Calculated properties

tetragonal BaRu4Sn6 (#121)
functional: DFT (r2SCAN)
wavelength (dip in reflectance): 720 nm
reflectance (dip in reflectance): 43 %

tetragonal MgCuAu6 (#123)
functional: DFT (r2SCAN)
wavelength (dip in reflectance): 510 nm
reflectance (dip in reflectance): 42 %

cubic CoPtBe2 (#225)
functional: DFT (r2SCAN)
wavelength (dip in reflectance): 440 nm
reflectance (dip in reflectance): 49 %

Pr3Ag4Sn4 (Immm)
functional: DFT (r2SCAN)
wavelength (dip in reflectance): 630 nm
reflectance (dip in reflectance): 47 %

hexagonal AgS (#194)
functional: DFT (r2SCAN)
wavelength (dip in reflectance): 530 nm
reflectance (dip in reflectance): 9 %

BiSc2TeO8 (Cmmm)
functional: DFT (r2SCAN)
wavelength (dip in reflectance): 610 nm
reflectance (dip in reflectance): 12 %

orthorhombic Ba4IrGa3 (#25)
functional: DFT (r2SCAN)
wavelength (dip in reflectance): 480 nm
reflectance (dip in reflectance): 45 %

tetragonal La2Ni4SnAs3 (#115)
functional: DFT (r2SCAN)
wavelength (dip in reflectance): 410 nm
reflectance (dip in reflectance): 37 %

D03 Fe3Ni
functional: DFT (r2SCAN)
wavelength (dip in reflectance): 420 nm
reflectance (dip in reflectance): 50 %

Ca6ZnGa (I4/mmm)
functional: DFT (r2SCAN)
wavelength (dip in reflectance): 410 nm
reflectance (dip in reflectance): 38 %

tetragonal Ca2Pd3Ge4Si (#115)
functional: DFT (r2SCAN)
wavelength (dip in reflectance): 480 nm
reflectance (dip in reflectance): 44 %

tetragonal La2MgAs2 (#127)
functional: r2SCAN+rVV10
wavelength (dip in reflectance): 460 nm
reflectance (dip in reflectance): 36 %

tetragonal FeCuAl2 (#123)
functional: DFT (r2SCAN)
wavelength (dip in reflectance): 490 nm
reflectance (dip in reflectance): 39 %

tetragonal CoNi2InC (#123)
functional: DFT (r2SCAN)
wavelength (dip in reflectance): 430 nm
reflectance (dip in reflectance): 31 %

orthorhombic ScHfAg (#63)
functional: DFT (r2SCAN)
wavelength (dip in reflectance): 510 nm
reflectance (dip in reflectance): 50 %

BaZn2 (C2/c)
functional: DFT (r2SCAN)
wavelength (dip in reflectance): 740 nm
reflectance (dip in reflectance): 50 %

SrPtAuAl5 (Imm2)
functional: DFT (r2SCAN)
wavelength (dip in reflectance): 670 nm
reflectance (dip in reflectance): 50 %

tetragonal YPd2Au (#123)
functional: DFT (r2SCAN)
wavelength (dip in reflectance): 520 nm
reflectance (dip in reflectance): 51 %

monoclinic NiRhZn4 (#12)
functional: DFT (r2SCAN)
wavelength (dip in reflectance): 420 nm
reflectance (dip in reflectance): 43 %

tetragonal La2PdAgAs2O2 (#115)
functional: DFT (r2SCAN)
wavelength (dip in reflectance): 720 nm
reflectance (dip in reflectance): 12 %

tetragonal ScZrCu (#107)
functional: DFT (r2SCAN)
wavelength (dip in reflectance): 740 nm
reflectance (dip in reflectance): 56 %

tetragonal Ti2CuGa (#123)
functional: DFT (r2SCAN)
wavelength (dip in reflectance): 550 nm
reflectance (dip in reflectance): 47 %

tetragonal TiPdIn2 (#123)
functional: DFT (r2SCAN)
wavelength (dip in reflectance): 560 nm
reflectance (dip in reflectance): 44 %

tetragonal YFeCoB2 (#119)
functional: DFT (r2SCAN)
wavelength (dip in reflectance): 440 nm
reflectance (dip in reflectance): 30 %

tetragonal La3Nb2P2N4 (#139)
functional: DFT (r2SCAN)
wavelength (dip in reflectance): 500 nm
reflectance (dip in reflectance): 38 %

tetragonal Ti4CrRh3 (#123)
functional: DFT (r2SCAN)
wavelength (dip in reflectance): 580 nm
reflectance (dip in reflectance): 49 %

monoclinic InSbSe4 (#10)
functional: r2SCAN+rVV10
wavelength (dip in reflectance): 610 nm
reflectance (dip in reflectance): 27 %

trigonal Ti4CSb2P (#164)
functional: DFT (r2SCAN)
wavelength (dip in reflectance): 480 nm
reflectance (dip in reflectance): 43 %

MnAuSn (F-43m)
functional: DFT (r2SCAN)
wavelength (dip in reflectance): 680 nm
reflectance (dip in reflectance): 34 %

monoclinic Cu5Zn7 (#12)
functional: DFT (r2SCAN)
wavelength (dip in reflectance): 540 nm
reflectance (dip in reflectance): 58 %

cubic Laves phase LuFe2
functional: DFT (r2SCAN)
wavelength (dip in reflectance): 400 nm
reflectance (dip in reflectance): 46 %

LaYPd4Sn2 (R-3m)
functional: DFT (r2SCAN)
wavelength (dip in reflectance): 470 nm
reflectance (dip in reflectance): 32 %